compound, symmetry, case, functional, remark, result
"indium zinc oxide (amorphous, 1 In per 3 Zn)", -, "O atom (bonded to 1 In and 3 Zn; 2.42 Å from the defect) at interstitial H (charge -1; as H on metal; nearest metals Zn at 1.6 Å, Zn at 1.7 Å, Zn at 2.0 Å, Zn at 2.6 Å and Zn at 3.4 Å)", HSE06 on r2SCAN geometries, such values missed their lab check; a learned potential made the glass; usually not the lowest form at this charge, quadrupole coupling C_Q of ¹⁷O 2.52 MHz
one Cs atom on free-standing 1H-MoS2 single layer with one column of S (upper and lower) substituted by O, -, "adsorption configuration, supercell of 81 atoms excluding the adatom", r2SCAN+rVV10, the spin state depends on the k-mesh, highest filled level relative to the vacuum (on the atom's side) -3.54 eV; lowest empty level relative to the vacuum (on the atom's side) -3.46 eV
hexagonal lanthanum oxide, P-3m1, "nickel-for-lanthanum substitution (Ni_{La}), N↑ − N↓ equivalent to 2 μB at q = -1 and 1 μB at q = -2, higher-lying local minimum at q = -1", DD-r2SCAN, it has rearranged away from the named sites; such values missed their lab check, "relaxation energy (charge -1, from the geometry of charge -2) 1.22 eV; Huang Rhys factor (charge -1, from the geometry of charge -2) 47; effective phonon energy (charge -1, along the -1/-2 configuration coordinate) 22 meV; relaxation energy (charge -2, from the geometry of charge -1) 1.26 eV; Huang Rhys factor (charge -2, from the geometry of charge -1) 43; effective phonon energy (charge -2, along the -1/-2 configuration coordinate) 25 meV"
TiN (titanium nitride), Fm-3m, "ordered alloy with C substituting for 1 of 8 N atoms, neutral Ti8N7C cell of symmetry Fm-3m, in tension along [100], other stresses relaxed", GGA-PBEsol, -, true tensile stress (at 15% tensile strain) 33.2 GPa; true tensile stress (at 17.5% tensile strain) 32.5 GPa; true tensile stress (at 20% tensile strain) 31.3 GPa
"fluorinated anatase TiO2(101), with 5.2 terminal F and 5.2 bridging F per nm²", -, "Si atom (in H2ISi; bonded to 2 H and I, and to F of the surface) of reacted SiH2I2 (split into FH2ISi (with F from the slab, with no bond to the surface) and I (on Ti)), coverage 0.86 per nm²", r2SCAN+rVV10, other products may be lower, bond length Si-H 1.47 Å; bond length Si-I 2.43 Å; bond length Si-F (to the surface) 1.59 Å; height above the adsorbate-free surface's top heavy atom 2.3 Å
h-boron nitride, P6_3/mmc, "defect pair of a silicon-for-boron substitution and interstitial hydrogen (Si_{B}–H_{i}), at the measured lattice, charge +1, spin 1/2, about Cs symmetry, nucleus: B with 3 N at 1.44 to 1.45 Å, 3.19 Å from the atom with the most spin, mean of 2 alike", r2SCAN on HSE06 geometries, this charge is never the stable one; in a test radical the isotropic part was over 25% off the all-electron value, isotropic ¹¹B hyperfine coupling a -1.91 MHz; axial ¹¹B hyperfine coupling b (A∥ = a + 2b) 1.04 MHz
bare Pd(111) surface, -, "recoil ejection of Pd from the surface, primary knock-on atom: outermost Pd with 9 Pd–Pd bonds to the surface, 5.729 eV along the outward normal, 0.79 nm² simulation cell, 0 K, one trajectory", r2SCAN molecular dynamics, -, magnetic moment within the Pd's atomic spheres (at 16.53 fs) 0.31 μB; magnetic moment within the Pd's atomic spheres (at 34.39 fs) 0.28 μB; magnetic moment within the Pd's atomic spheres (at 50.47 fs) 0.26 μB; magnetic moment within the Pd's atomic spheres (at 72.13 fs) 0.24 μB; magnetic moment within the Pd's atomic spheres (at 97.93 fs) 0.22 μB; magnetic moment within the Pd's atomic spheres (at 124.03 fs) 0.20 μB
the reaction RhCl(PF3)2* + Al* → Rh(PF3)2* + AlCl* on Rh(100), -, -, rev-vdW-DF2, "this method missed its lab check; a bond is so stretched that an adsorbate may be little more than its pieces; the barrier may be far too high, as the path may not begin at the reactant's lowest pose", activation barrier from the separately adsorbed reactants 0.44 eV
AlAs (F-43m) with Si replacing 3.12% of the Al atoms (6.8×10²⁰ cm⁻³), -, "regularly spaced neutral dopants, constrained to the pristine r2SCAN cell, no SO coupling", TASK on r2SCAN geometries, the same calculation in HSE06 missed its lab check, optical effective mass (undoped host with as many electrons in rigid bands) 0.388 m_e; unscreened plasma energy (undoped host with as many electrons in rigid bands) 1.56 eV
the aqueous oxidation of the Ga-P bond of Ga(OH)2(H2O)-PH2 (a cluster model of GaP) by HO2⁻, -, "3 further explicit waters, etchant at 1 mol/L, an alternative to the lowest path found, multistep oxidation", LC-ωPBE-D3(BJ)/SMD//B3LYP-D4, "this method missed its lab check; the metal has fewer neighbors than in many solids, so may react far more easily than its film; the metal may hold too few waters; ωB97M-V's barriers on metals are below measured ones", Gibbs energy barrier at 25 °C (largest rise from the reactants or any minimum reached first) 145.7 kJ/mol
wurtzite AlN, P63mc, "Mo on Al's site, charge +2, spin 1/2, about Cs symmetry, nucleus: Al with 4 N at 1.87 to 1.96 Å, 3.2 Å from the atom with the most spin, mean of 2 alike", DD-PBE0 on HSE06 geometries, the isotropic part lacks core polarization, isotropic ²⁷Al hyperfine coupling a 14.7 MHz; axial ²⁷Al hyperfine coupling b (A∥ = a + 2b) 2.01 MHz
reactant complex of the gas-phase abstraction Cu(Me-amd) + Cl → Cu(CH3NC(CH3)NCH2) + HCl, -, "doublet; Me-amd: N,N'-dimethylacetamidinate", PBE0-D3(BJ)//ωB97X-D3(BJ), not checked against measurements, enthalpy at 298 K relative to the separated reactants -339.3 kJ/mol